Crystal, Space group, System, Functional, Frequency below which heat is carried in 100 nm grains (50%) [cm-1], Frequency below which heat is carried in 100 nm grains (90%) [cm-1]
GdBO3, C2/c, at 300 K, r2SCAN, 72, 233
tau-manganese aluminum, -, evaluated at temperature T = 600 K, r2SCAN, 159, 275
Mg2GeSiN4, "Pmn2_1, No. 31", evaluated at temperature T = 300 K, r2SCAN, 147, 336
MnZn2S3, "Cc, No. 9", evaluated at temperature T = 300 K, r2SCAN, 64, 136